DFT results

r2SCANh predicts that Ca4 Ge3 O10 (Cmce) has a net magnetic moment μ of 0.00 Bohr magnetons per atom. r2SCAN gives La1 N2 U1 (R-3m) a net magnetic moment μ of 0.00 Bohr magnetons per atom. r2SCAN predicts that Ho2Th (Immm) (remark: 4f moments left out) has a net magnetic moment μ of 0.00 Bohr magnetons per atom. HSE06 predicts that Cu1 Fe1 O6 Pb2 Sr2 (Pnc2) has a net magnetic moment μ of 0.00 Bohr magnetons per atom. r2SCAN+U gives Ba2 Cu2 La2 O11 Ti2 (P4/mmm) a net magnetic moment μ of 0.00 Bohr magnetons per atom. r2SCAN gives S4 Sc3 (I4/mmm) a net magnetic moment μ of 0.00 Bohr magnetons per atom. r2SCAN+D4 gives C2H6Se2 (Fdd2) a net magnetic moment μ of 0.00 Bohr magnetons per atom. r2SCAN predicts that Ba3SrO4 (Pm-3m) has a net magnetic moment μ of 0.00 Bohr magnetons per atom. r2SCAN predicts that Ga2 Ge1 Mg1 N4 (I-42m) has a net magnetic moment μ of 0.00 Bohr magnetons per atom. r2SCAN+rVV10 gives Pb4 Se5 Sn1 (R-3m) a net magnetic moment μ of 0.00 Bohr magnetons per atom. r2SCAN gives TlSe-type TlInS2 (I4/mcm) a net magnetic moment μ of 0.00 Bohr magnetons per atom. r2SCAN predicts that Al1 P1 Si2 (I-42d) has a net magnetic moment μ of 0.00 Bohr magnetons per atom. r2SCAN gives Al1 Fe1 O3 (R3c) a net magnetic moment μ of 0.00 Bohr magnetons per atom. As measured, Al1 Fe1 O3 (orthorhombic, Pna21) has a saturation moment per atom of 0.08 μB (powder, approximate, spontaneous magnetization per Fe). r2SCAN predicts that N3 Y2 Zr1 (C2/m) has a net magnetic moment μ of 0.00 Bohr magnetons per atom. r2SCAN predicts that B1 Li1 Si1 (P63mc) has a net magnetic moment μ of 0.00 Bohr magnetons per atom. r2SCAN predicts that ZnBeGe2N4 (I-4) has a net magnetic moment μ of 0.00 Bohr magnetons per atom.